Computed values

formula & space group & system & theory & mean density of states in a window of roughly ±0.4 eV centred on E$_{F}$ [states/eV per atom] \\
\hline
monoclinic TiMoN$_{2}$ & Cc, No. 9 & +1.5% (100) biaxial strain & optB88-vdW & 0.391 \\
tetragonal TiCo$_{4}$Al$_{8}$ & I4/mmm, No. 139 & - & MS2 & 0.581 \\